{"compound": "RbSc(SO₄)₂", "space_group": "P3̄c1", "method": "r²SCAN", "atomic volume [Å^3/atom]": 15.2}